With HSE06 (relaxed in HSE06) + transition-state theory with r2SCAN prefactors, we obtain for an O vacancy in amorphous InGaZnO4 of low density (4.75 g/cm³) (168-atom sample no. 8) (remark: a learned potential made the glass; not checked against measurements; corrected for the glass's own relaxation; a lower path may be missing) a log10 of the defect's diffusivity in cm²/s (at 100 °C, Fermi level at the conduction band minimum, with trapping at charge 0) of -27.7, a log10 of the defect's diffusivity in cm²/s (at 200 °C, Fermi level at the conduction band minimum, with trapping at charge 0) of -22.2, a log10 of the defect's diffusivity in cm²/s (at 300 °C, Fermi level at the conduction band minimum, with trapping at charge 0) of -18.6 and a log10 of the defect's diffusivity in cm²/s (at 400 °C, Fermi level at the conduction band minimum, with trapping at charge 0) of -16.1.